oxygen vacancy in amorphous indium–tin oxide (In:Sn atomic ratio 5:1), mean over sites | DD-PBE0 (remark: a learned potential made the glass; not checked against measurements; only 5 of 24 sites gave a value; in r2SCAN it would probably ionise first at most sites; a larger cell would probably lower r2SCAN's barrier at most sites) | lowest single-hop vacancy migration barrier, charge 0: 2.33 eV
elementary step MoO$_{2}$I$_{2}$* → MoO$_{2}$I* + I* on Al-covered Mo(110) with 14.3 preadsorbed Al atoms per nm², 1.12 nm² cell | optB88-vdW//rev-vdW-DF2 (remark: the same calculation in rev-vdW-DF2 missed its lab check on clean surfaces' barriers) | apparent activation energy relative to the gas-phase reactant: -3.95 eV | E$_{TS}$(covered) − E$_{TS}$(clean), both relative to the gas phase: 1.90 eV
Ni-Al compound Ni$_{3}$Al (Pm$\bar{3}$m), diffusion of interstitial N, under 1 bar each of NH3 and H2, as if the solution stayed dilute and no compound formed | PBEsol + harmonic transition-state theory on rescaled r2SCAN geometries and vibrations (remark: not checked against measurements; run without spin, though r2SCAN would give the crystal moments) | common logarithm of the permeability coefficient in atoms per metre per second at 100 °C: -13.1
electron-impact ion-pair formation from gas-phase BH$_{2}$(NiPr$_{2}$) yielding BH$_{2}$⁻ and rearranged NiPr$_{2}$⁺ | B2GP-PLYP-D3(BJ)//ωB97X-D3(BJ) (remark: not checked against measurements; a ground state's spin is unsure) | thermochemical onset at 0 K: 9.96 eV
amorphous 3:1:1 indium-gallium-zinc oxide, O atom (bonded to 3 In and 1 Zn; 2.95 Å from the defect) at an O vacancy (charge +2; the missing O was bonded to 2 In and 1 Ga; nearest metals Ga at 1.7 Å, In at 2.1 Å, In at 2.3 Å, In at 3.2 Å and Ga at 3.3 Å) | LAK on r2SCAN geometries (remark: such values missed their lab check; a learned potential made the glass) | ¹⁷O NMR quadrupolar coupling parameter C_Q: 1.09 MHz
an extra Sn atom in amorphous HfO2, mean over cells' lowest sites | r2SCAN meta-GGA (remark: not checked against measurements; a learned potential made the glass; an electronic state is unsure) | (2+/+) level relative to the valence band maximum: 3.10 eV | (+/0) level relative to the valence band maximum: 3.12 eV
α-quartz SiO2(0001) with 9.7 geminal silanols per nm², after 6.3 exchanges per nm² of OH for F, one impact of a neutral 25 eV Ar atom, incident along the normal, aimed at a point 0.1 Å from the highest Si atom, on a line that passes 1.10 Å from F 0.1 Å above the top and 1.50 Å from O 0.4 Å below the top, slab at 0 K | r2SCAN molecular dynamics (remark: the total energy wasn't well conserved; one trajectory, not a mean) | max. recoil KE of any Si slab atom: 2.33 eV | max. recoil KE of any O slab atom: 4.19 eV | max. recoil KE of any H slab atom: 0.63 eV | max. recoil KE of any F slab atom: 8.00 eV
Cu at the Σ7 (321) symmetric tilt boundary with a [$\bar{1}$11] tilt axis in fcc iridium, 1.21 solute atoms per nm² | DFT (PBEsol) (remark: the same calculation in r2SCAN missed its lab check) | solute segregation energy from its most stable site in bulk Ir to the most favourable segregation site (negative for exothermic segregation): -0.15 eV
non-crystalline Ta$_{2}$O$_{5}$ carrying 4.7 OH per nm² of surface, N atom (in C8H24N4Ta; bonded to 2 C and Ta; accepting an H bond from O; one of 4 alike) of the adsorbed product of the step O-H* + Ta(NMe2)5 → O-Ta(NMe2)4* + HNMe2, coverage 0.79 per nm² | PBEsol ΔSCF on r2SCAN+rVV10 geometries (remark: its lab check passed, but had no case like this; one small patch, and a learned potential made the glass; the surface is metastable, as it has a lower form; the product may have lower forms) | N 1s BE (vs. E$_{vac}$ of the adsorbate-free surface, one-point calibration to experiment): 402.44 eV
cubic Sc2O3 (Ia-3), Ni on Sc's site, on the 8a site with 6 O neighbours at a mean 2.12 Å | DD-RSH-CAM (remark: a further charge may be stable; this method missed its lab check) | lowest stable charge state: -1 e
acetic acid adsorbed on hydroxylated α-Al2O3(1-102), with 4.1 terminal OH and 4.1 bridging OH per nm², coverage 0.82 per nm², intact | r2SCAN+rVV10 (remark: a bond of the surface opens) | adsorbate net charge from Bader analysis: -0.35 e | vacuum energy level shift on adsorption: -0.40 eV
unsaturated bond on a Ga atom bonded to three N atoms, close to the interface of SiO$_{2}$ on the polar faces of Al$_{0.25}$Ga$_{0.75}$N, 0.6 Å into the Al0.25Ga0.75N from interface 1, the metal face, (0001), of Al0.25Ga0.75N against SiO2, total charge 0, reaction: among the atoms of Ga• + H2S, a step that breaks Ga-O and S-H and forms Al-S, Ga-O and O-H | r2SCAN + harmonic transition-state theory (remark: one path at one site in one model; a more direct path may be much lower; only H's modes are counted; no tunnelling; not checked against measurements) | forward H/D kinetic isotope effect at 125 °C: 3.8 | forward H/D kinetic isotope effect at 400 °C: 2.2 | hydrogen/deuterium rate ratio of the back reaction at 125 °C: 6.5 | hydrogen/deuterium rate ratio of the back reaction at 400 °C: 3.0
the aqueous cleavage of the Ge-Ge bond of Ge(GeH3)(OH)2-GeH3 (a cluster model of germanium) by HF, 6 further explicit waters, etchant at 1 mol/L, associative path | r2SCAN-D4/SMD//B3LYP-D4 (remark: this method missed its lab check; ωB97M-V's barriers for Ge and SiGe are far above those from measured etch rates) | overall free-energy barrier ΔG‡ (25 °C, largest climb from the reactants or any earlier minimum): 118.2 kJ/mol | log10 of the Eyring rate constant per bond (s⁻¹) at 25 °C and 1 M etchant: -7.9
cleavage of the Si–O bond by HF in water for the SiF$_{3}$-OSiH$_{3}$ cluster model of SiO$_{2}$, 6 further explicit waters, etchant at 1 mol/L, associative path | ωB97M-V/C-PCM//B3LYP-D4 (remark: this method missed its lab check; in ωB97M-V/SMD it lies below a neighboring minimum, so is no barrier from that side) | Gibbs free energy of TS3 (H transfer) relative to the separated reactants at 25 °C: 3.7 kJ/mol
amorphous In-Ga-Zn oxide (In:Ga:Zn = 2:1:1), In atom (bonded to 6 O; 3.87 Å from the defect) at an O vacancy with one H 2.1 Å away (charge -1; as H on metal; the missing O was bonded to 2 In and 1 Ga; the metals nearest to the vacant site are Ga at 1.5 Å, In at 1.7 Å, In at 2.3 Å, Ga at 3.8 Å and In at 3.9 Å) | LAK on r2SCAN geometries (remark: such values missed their lab check, which had only other elements; a learned potential made the glass; metals trap two of the electrons, and in HSE06 such forms are almost never as stable as charge +1) | quadrupole coupling constant C_Q of ¹¹⁵In: 136 MHz
In-for-Ni substitution in amorphous Ni$_{60}$Nb$_{40}$, mean over sites | PBEsol on r2SCAN geometries (remark: not checked against measurements; a learned potential made the glass; only 1 site gave a value; sites were chosen for an easy hop of the host's atom) | binding energy to a neighboring Ni vacancy (positive = attractive): 0.22 eV | E$_{m}$ into a neighbouring V_Ni: 0.11 eV